DFT results

According to HSE12, niobium carbide (NbC) (P-6m2) (uniaxial [0001] strain of +0.8%) has a density of electronic states g(E) within roughly 0.2 eV on either side of the Fermi level of 0.530 states/eV per atom.
At the HSE06 level, yttrium platinum borocarbide (YPt2B2C) (I4/mmm) (+2% strain along the [001] axis, no transverse cell relaxation) shows a density of electronic states g(E) within roughly 0.2 eV on either side of the Fermi level of 0.298 states/eV per atom, a strain-induced change in total energy of 6.454 meV atom⁻¹ and a σ_uniaxial (tensile > 0) of 7.836 GPa.
At the LDA level, Li3SbSe4 (I4/mmm) shows a density of electronic states g(E) within roughly 0.2 eV on either side of the Fermi level of 0.701 states/eV per atom.
At the PBEsol level, SbGa3N2P2 (P3m1) (at the lattice parameters of SbAl3N2P2) shows a density of electronic states g(E) within roughly 0.2 eV on either side of the Fermi level of 0.190 states/eV per atom.
At the HSE06 level, Bi3In4Sb (I4mm) shows a density of electronic states g(E) within roughly 0.2 eV on either side of the Fermi level of 0.197 states/eV per atom.
At the HSE12 level, Pt2PdNi3 (P3m1) shows a density of electronic states g(E) within roughly 0.2 eV on either side of the Fermi level of 0.293 states/eV per atom, a spin polarisation of the electronic states near the Fermi level of -22.81 % and a maximum local spin moment of 1.470 Bohr magnetons.
At the WC level, Hf3CoNi2Si3 (P3m1) shows a density of electronic states g(E) within roughly 0.2 eV on either side of the Fermi level of 0.574 states/eV per atom.
At the LDA level, BiSc4Se3 (I4/mmm) shows a density of electronic states g(E) within roughly 0.2 eV on either side of the Fermi level of 0.571 states/eV per atom.
At the vdW-DF3-opt2 level, ZnHgSnTe3 (I4mm) (pressure: 1 GPa) shows a density of electronic states g(E) within roughly 0.2 eV on either side of the Fermi level of 0.387 states/eV per atom.
According to BEEF-vdW, Nb2HfP (Cmcm) (pressure: 5 GPa) has a density of electronic states g(E) within roughly 0.2 eV on either side of the Fermi level of 0.460 states/eV per atom.
According to LDA, Cd3HgS4 (Pm-3m) has a density of electronic states g(E) within roughly 0.2 eV on either side of the Fermi level of 0.165 states/eV per atom.
At the WC level, Ta3Al (P4/mmm) (on the lattice of V3Al) shows a density of electronic states g(E) within roughly 0.2 eV on either side of the Fermi level of 0.472 states/eV per atom and an average Fermi velocity of 5.280 10⁵ m/s.
According to HSE12, NbRu2Mg (Fm-3m) has a density of electronic states g(E) within roughly 0.2 eV on either side of the Fermi level of 0.488 states/eV per atom and an average Fermi velocity of 6.048 10⁵ m/s.
According to PBEsol, Al4Ru5W (P4/mmm) has a density of electronic states g(E) within roughly 0.2 eV on either side of the Fermi level of 0.733 states/eV per atom.
At the LDA (VWN) level, GaInSb2 (P4/mmm) (uniaxial [110] strain of +2%) shows a density of electronic states g(E) within roughly 0.2 eV on either side of the Fermi level of 0.602 states/eV per atom and an average Fermi velocity of 8.500 10⁵ m/s.
At the r²SCAN level, Ir2FeCr (Pmmm) (remark: doubtful: it relaxed to a cell whose proportions differ from the given one's by over 8%) shows a density of electronic states g(E) within roughly 0.2 eV on either side of the Fermi level of 0.821 states/eV per atom, an average Fermi velocity of 3.721 10⁵ m/s, a spin polarisation of the electronic states near the Fermi level of -0.72 %, a Hill shear modulus of 110.6 GPa, a Young's modulus E in the Hill approximation of 286.6 GPa and a maximum local spin moment of 3.262 Bohr magnetons.
According to PBEsol, Al6AgCoRu2 (Amm2) (pressure: 20 GPa) has a density of electronic states g(E) within roughly 0.2 eV on either side of the Fermi level of 0.342 states/eV per atom.
At the r²SCAN level, IrCo2TiSi5 (P3m1) ((0001) plane strained biaxially by -0.5%) shows a density of electronic states g(E) within roughly 0.2 eV on either side of the Fermi level of 0.492 states/eV per atom, a strain-induced change in total energy of 0.705 meV atom⁻¹ and a mean in-plane normal stress in the tension-positive convention of -1.213 GPa.
According to HSE12s, GaAlPd2Mg6 (Pmm2) (uniaxial [010] strain of +0.5%) has a density of electronic states g(E) within roughly 0.2 eV on either side of the Fermi level of 0.312 states/eV per atom and a σ_uniaxial (tensile > 0) of 0.428 GPa.
At the PBEsol+SOC level, Au2Pd2AgNi (P3m1) (at the lattice parameters of NiAgPd2In2) shows a density of electronic states g(E) within roughly 0.2 eV on either side of the Fermi level of 1.081 states/eV per atom, a maximum local spin moment of 0.407 Bohr magnetons and a maximum absolute site-resolved orbital moment m_orb of 0.070 Bohr magnetons.
At the PBEsol level, Al2Li3PdZr2 (P3m1) (at the lattice parameters of Zr2PdCu3Al2) shows a density of electronic states g(E) within roughly 0.2 eV on either side of the Fermi level of 0.652 states/eV per atom.
According to TM, BiCu3S4 (P-43m) has a density of electronic states g(E) within roughly 0.2 eV on either side of the Fermi level of 0.616 states/eV per atom.
According to r²SCAN, SnScN2 (P4/mmm) has a density of electronic states g(E) within roughly 0.2 eV on either side of the Fermi level of 0.285 states/eV per atom and an average Fermi velocity of 7.514 10⁵ m/s.
According to r²SCAN, InTi2N MAX phase has a density of electronic states g(E) within roughly 0.2 eV on either side of the Fermi level of 0.533 states/eV per atom.
According to PBEsol, Hf2Nb5 (I4/mmm) has a density of electronic states g(E) within roughly 0.2 eV on either side of the Fermi level of 1.477 states/eV per atom.
At the r²SCAN level, Ni7Cu2 (P-31m) shows a density of electronic states g(E) within roughly 0.2 eV on either side of the Fermi level of 1.074 states/eV per atom, a spin polarisation of the electronic states near the Fermi level of -69.80 %, a Hill shear modulus of 89.63 GPa, a Young's modulus E in the Hill approximation of 234.6 GPa, a C11 of 352.0 GPa and a C12 of 138.6 GPa.
According to mBEEF, NiAs-type AlAs (P63/mmc) (+2% biaxial strain in the (0001) plane, other dimensions held) has a density of electronic states g(E) within roughly 0.2 eV on either side of the Fermi level of 0.126 states/eV per atom, a strain-induced change in total energy of 9.683 meV atom⁻¹ and a mean in-plane normal stress in the tension-positive convention of 4.304 GPa.
According to PBEsol, ErNiO2 (R-3m) (remark: not the ground state; doubtful: the run may have ended in a false, metastable or unconverged electronic or spin state) has a density of electronic states g(E) within roughly 0.2 eV on either side of the Fermi level of 2.886 states/eV per atom, an average Fermi velocity of 0.671 10⁵ m/s, a spin polarisation of the electronic states near the Fermi level of -16.67 % and a maximum local spin moment of 2.712 Bohr magnetons.
At the TASK level, Ti2Sb2TeSe (Imm2) (pressure: 1 GPa) shows a density of electronic states g(E) within roughly 0.2 eV on either side of the Fermi level of 0.179 states/eV per atom.
At the PBEsol level, Al3Rh2Ru (P4/mmm) shows a density of electronic states g(E) within roughly 0.2 eV on either side of the Fermi level of 0.275 states/eV per atom.
According to SG4, D019 SnV3 (P63/mmc) ((0001) plane strained biaxially by -1%) has a density of electronic states g(E) within roughly 0.2 eV on either side of the Fermi level of 1.375 states/eV per atom, a strain-induced change in total energy of 2.975 meV atom⁻¹ and a mean in-plane normal stress in the tension-positive convention of -3.000 GPa.
At the vdW-DF2 level, NiPdSi2 (P21/m) (pressure: 6 GPa) shows a density of electronic states g(E) within roughly 0.2 eV on either side of the Fermi level of 0.353 states/eV per atom.